Computed values

Calculations on the Pd3Ba5H2 (40-1) surface (space group C2/m) with DFT (r2SCAN) yield an E_surf of 0.4 J m⁻².
Calculations on the IrB3S3 (110) surface (space group Cmc21) with DFT (r2SCAN) yield an E_surf of 1.0 J m⁻².
Calculations on the PtPd3Cs2Sb4 (001) surface (space group P2) with r2SCAN+rVV10 yield an E_surf of 0.4 J m⁻².
Calculations on the PaAs (100) surface (space group Fm-3m) with DFT (r2SCAN) yield an E_surf of 1.1 J m⁻².